crystal, space group, system, method, remark, ionization potential [eV], lab value
MgO, P63mc, "(11-20) surface, 8.1 Å film", DFT-HSE06, -, 6.5, MgO (Fm-3m): ionisation energy 9.1 eV (UPS)
trigonal AgInP2Se6, P-31c, "freestanding sheet, 1 monolayer", HSE06+D3, -, 6.0, -
Pb5S2SeTe2, Imm2, "(010) surface, 12.4 Å film", DFT-PBEsol, -, 4.5, -
SiP, R-3m, "sheet, 2 layers", mTASK, -, 5.7, -
LiAlTe2, I-42d, "(110) surface, 20.2 Å film", HISS, -, 6.5, -
monoclinic Hf4Se5Te3, Pm, "freestanding sheet, 1 monolayer", N12-SX, doubtful: this k-mesh is coarse for a metal, 5.2, -
monoclinic MoSi3C4(010) surface, Cm, 4.6 Å thin film, HISS, -, 5.1, -
CdGeN2, -, "(010) film, about 14 Å thick (on the ordered crystal's own axes), with Mg for the outermost Cd", DFT-HSE06, -, 6.2, -